an O vacancy with added N near the interface of amorphous La2O3 on amorphous SiO2 (1.8 Å into the amorphous La2O3 from interface 1) was studied in HISS (remark: one site in one model; includes a wider rearrangement of the stack; the same calculation in HSE06 missed its lab check), where its (+1/-1) charge transition level above the VBM of amorphous La₂O₃ equals 3.08 eV.